Computed values

[DFT (PBEsol)] NbZr₂N in No. 71: formation energy per atom = -0.90 eV/atom
[DFT (PBEsol)] CaPdGe in No. 14: formation energy per atom = -0.80 eV/atom
[PET-MAD-S 1.6 (machine-learned potential)] MgZnSeTe in No. 25: formation energy per atom = -0.97 eV/atom
[PBE+U] Na₂Ni₂TeO₆ in No. 12: formation energy per atom = -1.67 eV/atom
[r2SCAN meta-GGA] K2CdSnCl6 in R3: formation energy per atom = -1.63 eV/atom
[r2SCAN+D3(BJ)] InHO in No. 2: formation energy per atom = -0.87 eV/atom
[r2SCAN meta-GGA] LuSc5Se4O4 in P-1: formation energy per atom = -2.59 eV/atom
[DFT (PBEsol)] SrCd₂F₆ in No. 12: formation energy per atom = -2.71 eV/atom